Calculated properties

HSE06 on r²SCAN geometries predicts that a Zn atom (bonded to 4 O; to 5 O without the defect; 2.64 Å from the defect) at an O vacancy holding one H (charge +1; as H on metal; the missing O was bonded to 1 In, 1 Ga and 2 Zn; nearest metals Ga at 1.8 Å, Zn at 2.0 Å, In at 2.5 Å, Zn at 2.6 Å and Ga at 3.2 Å) in amorphous In-Ga-Zn oxide (In:Ga:Zn = 1:1:4) (remark: such values missed their lab check; a learned potential made the glass) has a ⁶⁷Zn NMR quadrupolar coupling parameter C_Q of 36.6 MHz.

r2SCAN meta-GGA predicts that a Zn atom (bonded to 4 O; 3.39 Å from the defect) at an O vacancy (charge +2; the missing O was bonded to 3 In; nearest metals In at 2.3 Å, In at 2.5 Å, In at 2.8 Å, In at 3.0 Å and In at 3.1 Å) in In-Ga-Zn oxide (amorphous, 4:1:1 metal atomic ratio) (remark: such values missed their lab check; a learned potential made the glass) has a ⁶⁷Zn NMR quadrupolar coupling parameter C_Q of -25.6 MHz and an EFG asymmetry parameter η of 0.77.

r2SCAN meta-GGA predicts that a Zn atom (bonded to 4 O; 3.75 Å from the defect) at interstitial H (charge -1; as H on metal; nearest metals Zn at 1.7 Å, Zn at 1.8 Å, Zn at 2.8 Å, Zn at 3.1 Å and In at 3.5 Å) in amorphous In-Zn-O with In:Zn = 1:1 (remark: such values missed their lab check; a learned potential made the glass; usually not the lowest form at this charge) has a ⁶⁷Zn NMR quadrupolar coupling parameter C_Q of 15.4 MHz and an EFG asymmetry parameter η of 0.14.

HSE06 on r²SCAN geometries predicts that a Zn atom (bonded to 4 O at 1.94 to 2.05 Å) in amorphous Ga-Zn-O with Ga:Zn = 2:1 (undefected host, quenched structure no. 5) (remark: such values missed their lab check; a learned potential made the glass) has a ⁶⁷Zn NMR quadrupolar coupling parameter C_Q of -21.7 MHz.

LAK on r²SCAN geometries predicts that a Zn atom (bonded to 4 O; 2.48 Å from the defect) at interstitial H (charge -1; as a hydroxyl; nearest metals Ga at 2.3 Å, Zn at 2.4 Å, Zn at 2.5 Å, Zn at 2.6 Å and In at 2.6 Å) in a-InGaZnO₄ (cooling rate 3 K/ps) (remark: such values missed their lab check; a learned potential made the glass; it may ionize in a larger cell; metals trap two of the electrons, and in HSE06 such forms are almost never as stable as charge +1) has a ⁶⁷Zn NMR quadrupolar coupling parameter C_Q of -26.8 MHz.

HSE06 on r²SCAN geometries gives a Zn atom (with a share of the trapped electrons; neighbours O at 1.88, 1.91 and 1.94 Å; nearest metal Zn at 2.80 Å; 2.42 Å from the defect) at an O vacancy (charge 0; the missing O was bonded to 2 In and 2 Zn; nearest metals Zn at 1.8 Å, In at 2.2 Å, In at 2.2 Å, Zn at 2.4 Å and Zn at 3.1 Å) in amorphous In-Zn oxide (In:Zn = 1:3) (remark: such values missed their lab check; a learned potential made the glass; it may ionize in a larger cell) a ⁶⁷Zn NMR quadrupolar coupling parameter C_Q of 46.2 MHz and an EFG asymmetry parameter η of 0.50.

HSE06 on r²SCAN geometries predicts that a Zn atom (bonded to 4 O; 2.55 Å from the defect) at an O vacancy (charge +2; the missing O was bonded to 2 In and 2 Zn; nearest metals In at 2.4 Å, In at 2.4 Å, Zn at 2.6 Å, Zn at 3.4 Å and Zn at 3.5 Å) in In-Ga-Zn oxide (amorphous, 2:1:3 metal atomic ratio) (remark: such values missed their lab check; a learned potential made the glass) has a ⁶⁷Zn NMR quadrupolar coupling parameter C_Q of 27.6 MHz.

r2SCAN meta-GGA gives a Zn atom (with a share of the trapped electrons; neighbours O at 2.02, 2.02 and 2.04 Å; nearest metal In at 2.75 Å; 1.69 Å from the defect) at an O vacancy (charge 0; the missing O was bonded to 3 In and 1 Zn; nearest metals Zn at 1.7 Å, In at 2.0 Å, In at 2.2 Å, In at 2.8 Å and Zn at 3.0 Å) in amorphous In-Ga-Zn oxide (In:Ga:Zn = 5:1:3) (remark: such values missed their lab check; a learned potential made the glass; it may ionize in a larger cell) a ⁶⁷Zn NMR quadrupolar coupling parameter C_Q of 11.3 MHz and an EFG asymmetry parameter η of 0.57.